Computed values

Sb2Te3 (space group R-3m), -1% biaxial strain in the (0001) plane / PBE+D3(BJ) / unit cell dimension a: 4.229 angstrom / unit cell dimension c: 30.19 angstrom / density: 6.672 g/cc / mean nearest-neighbor separation: 3.024 angstrom / minimum first-shell distance around Sb: 2.995 angstrom / maximum first-shell bond length around antimony: 3.141 angstrom [expt.: unstrained Sb2Te3 (tellurantimony, R-3m): a = 4.258, c = 30.516 Å; unstrained Sb2Te3 (trigonal, R-3m): density = 6.505 g/cm³]
orthorhombic Hf2NbO8Ti (space group Cmmm), +2.4% biaxial strain in the (001) plane / GGA-PBEsol / unit cell dimension a: 6.860 angstrom / b-axis lattice constant: 6.924 angstrom / unit cell dimension c: 6.119 angstrom / density: 7.149 g/cc / mean nearest-neighbor separation: 2.035 angstrom / minimum first-shell distance around Hf: 2.048 angstrom